vdW-DF3-opt2 run on Y3In3Se2S4 in #1 (remark: doubtful) finished: electron effective mass = 0.46 m0
SevenNet-0 (machine-learned potential) run on Al5As2Sb3 in #160, As_{Sb}⁰ (site 2 of 3), 40-atom supercell, elemental reference states finished: formation enthalpy = -0.61 eV
rigid-ion Morse (force field) run on Ba3SrSn2O8 in Amm2 finished: S-wave velocity of the polycrystalline material = 2.793 km s⁻¹, elastic Debye temperature θ_D = 367.7 K
HSE06 run on CoNi2Zn (11-20) surface in #166, 6.3 Å thick layer (remark: doubtful: the run may have ended in a false, metastable or unconverged electronic or spin state) finished: net magnetic moment μ = 0.95 μ_B/atom